Simulation summary

| compound | symmetry | case | method | remark | result |
|---|---|---|---|---|---|
| Zn2Sb | P63/mmc | - | hybrid DFT (HSE06) | - | density of states within about 0.2 eV of the Fermi energy 0.374 states/eV per atom |
| InZr3Hf2 | P4/mmm | - | DFT-PBEsol | - | density of states within about 0.2 eV of the Fermi energy 1.196 states/eV per atom; Voigt–Reuss–Hill shear modulus 42.57 GPa; modulus of elasticity (Hill average) 111.8 GPa; elastic tensor component C11 169.7 GPa; elastic tensor component C12 40.78 GPa; elastic tensor component C13 84.25 GPa |
| WVSe2Te2 | P3m1 | - | r2SCAN+rVV10 | - | enthalpy of formation -0.47 eV/atom |
| LaCaN4 | C2 | - | DFT-PBEsol | - | K_0 85 GPa |
| MgZnSe2 | Pmn21 | - | DFT (r2SCAN) | doubtful | direction-averaged hole mass m_h (harmonic mean) 0.682 m0 |
| PdPt2B | Imma | - | rev-vdW-DF2 | - | density of states within about 0.4 eV of the Fermi energy 0.533 states/eV per atom |
| BaBe2Sb2 | I4/mmm | - | SCAN | - | density of states within about 0.2 eV of the Fermi energy 0.057 states/eV per atom |
| ordered PtS0.6SeTe0.4 | P3m1 | at a pressure of 4 GPa | optB88-vdW | - | volume 20.4 Å³/atom |
| ordered IrPTe0.75S0.25 | R3 | +1.5% (0001) biaxial strain | MACE-MPA-0 (machine-learned potential) | - | volume 18.5 Å³/atom |
| Bi2AgCuO4 | C2/m | - | hybrid DFT (HSE06) | - | average distance between Ag and its 2 nearest neighbours 2.062 Å |
| CaNaRb2F6 | Fm-3m | - | AM05 | without LO-TO splitting | highest-frequency Γ mode without LO–TO splitting 379 1/cm |
| HgNa2Br3Cl | Cm | - | hybrid DFT (HSE06) | - | enthalpy of formation -1.26 eV/atom |
| wurtzite MgSe | P63mc | -4.5% biaxial strain in the (10-10) plane, other dimensions held | hybrid DFT (HSE06) | - | average nearest-neighbor distance 2.499 Å; minimum first-shell coordination distance d_min of Mg 2.499 Å; maximum first-shell bond length around magnesium 2.509 Å |
| InAgCl4 | I-4 | at a pressure of 1.5 GPa | DFT-PBEsol | without LO-TO splitting | highest-frequency Γ mode without LO–TO splitting 315 1/cm |
| ordered In0.25Ga0.5Al0.25P | I-4 | - | DFT (r2SCAN) | - | highest Γ-point phonon frequency of the simulation cell 423.0 1/cm; mixing energy relative to In3AlP4 and Ga3AlP4 in the I-42m structure 9.749 meV/atom |
| Sn2ZnMo3V6 | Immm | - | DFT-PBEsol | - | volume 14.7 Å³/atom |
| HfZr3SSe7 | P3m1 | - | GW (G₀W₀@r2SCAN) | - | calculated band gap 1.17 eV |
| ordered Si0.125Ge0.875 | P-4m2 | - | DFT-PBEsol | without LO-TO splitting | highest-frequency Γ mode without LO–TO splitting 389 1/cm |
| W2HfSi2C5 | R3m | - | PET-OMat-S (machine-learned potential) | - | elastic tensor component C44 30.64 GPa; ν (Hill average) 0.362; polycrystalline longitudinal sound velocity 5.591 km/s; transverse wave speed c_T in a polycrystalline solid 2.601 km/s; θ_D from the mean sound velocity 374.8 K |
| InZrY | P63/mmc | - | PET-OMat-S (machine-learned potential) | without LO-TO splitting | highest-frequency Γ mode without LO–TO splitting 171 1/cm |
| HfTlRbF6 | P312 | with the lattice vectors of CsTlHfF6 | DFT-PBEsol | without LO-TO splitting | highest-frequency Γ mode without LO–TO splitting 556 1/cm |
| Y2ScCu3 | P4/mmm | - | r2SCAN+SOC | - | enthalpy of formation -0.25 eV/atom |
| ordered CuTa0.25Nb0.75O3 | C2 | - | DFT-PBEsol | - | Voigt–Reuss–Hill shear modulus 24.28 GPa; modulus of elasticity (Hill average) 61.58 GPa; highest Γ-point phonon frequency of the simulation cell 881.8 1/cm; mixing energy relative to CuNbO3 and CuTaO3 in the C2/m structure -1.436 meV/atom; ν (Hill average) 0.268; polycrystalline longitudinal sound velocity 3.751 km/s |
| Rh2AuTi3 | P4/mmm | - | hybrid DFT (HSE06) | - | magnetic moment per atom 0.40 μB per atom |
| ilmenite-type SnCaO3 | - | - | DFT (LDA) | - | relative permittivity ε_r (electronic contribution, averaged over directions) 3.796; polarization-averaged long-wavelength refractive index 1.948; extraordinary minus ordinary refractive index -0.081 |
| Co4FeGe3 | P4/mmm | - | hybrid DFT (HSE06) | without LO-TO splitting | highest-frequency Γ mode without LO–TO splitting 291 1/cm |
| SnPt2Au | P4/mmm | - | DFT (LDA) | - | density of states within about 0.2 eV of the Fermi energy 0.496 states/eV per atom; average Fermi velocity 5.132 10⁵ m/s |
| Zn2PtBaSi | I4mm | - | r2SCAN+SOC | - | volume 20.6 Å³/atom |
| ordered MgSe0.6Te0.4 | R3m | - | DFT-PBEsol | without LO-TO splitting | highest-frequency Γ mode without LO–TO splitting 321 1/cm |
| Ba2ErBiO6 | Fm-3m | on the lattice of Ba2ErSbO6 | DFT-PBEsol | - | magnetic moment per atom 0.30 μB per atom |
| V2Hf2C3N | Pmmm | - | PBEsol+DMFT | - | largest long-lived d-shell local moment in the paramagnetic state 0.199 μB; largest unscreened (instantaneous) d-shell local moment 1.777 μB; m*/m_band 1.247 |
| GeBi2SeTe3 | R3m | - | DFT (LDA) | - | Voigt–Reuss–Hill shear modulus 27.77 GPa; modulus of elasticity (Hill average) 68.74 GPa; elastic tensor component C11 88.25 GPa; elastic tensor component C12 23.04 GPa; elastic tensor component C13 29.67 GPa; elastic tensor component C33 57.49 GPa |